DFT-PBEsol predicts that the neutral V$_{\mathrm{Al}}$ defect (next to 4 Pt and 3 Ru) in Ru$_{3}$Pt$_{4}$NiAl$_{4}$ (Cm) (supercell of 36 atoms) has a near-Fermi-level density of states (DOS, window half-width ≈ 0.4 eV) of 0.779 states/eV per atom.
DFT-PBEsol predicts that the Mn$_{\mathrm{Mg}}$ defect (13-fold site) in Mg$_{6}$YAg$_{4}$ (P$\bar{6}$m2) (1/18 substitution) has a near-Fermi-level density of states (DOS, window half-width ≈ 0.4 eV) of 0.471 states/eV per atom, a near-E$_{F}$ spin polarization of -8.91 %, a cell spin magnetic moment of 4.187 μB and a maximum spin magnetic moment on a single atom of 4.033 μB.
TM gives a neutral Cu vacancy (8-fold site) in ZrCu5 (P6/mmm) (36-atom cell) a near-Fermi-level density of states (DOS, window half-width ≈ 0.4 eV) of 0.656 states/eV per atom.
DFT-HSE06 predicts that the neutral Ni$_{\mathrm{i}}$ defect in RuNi$_{3}$Si$_{8}$ (Fmmm) (supercell of 24 atoms) has a near-Fermi-level density of states (DOS, window half-width ≈ 0.4 eV) of 0.171 states/eV per atom.